DFT results

[r2SCAN] tetragonal TlInTe2 (I4/mcm), -3% biaxial strain in the (100) plane, other dimensions held: calculated electronic band gap = 0.78 eV; vs expt.: unstrained TlInTe2 (I4/mcm): band gap 0.86 eV (indirect)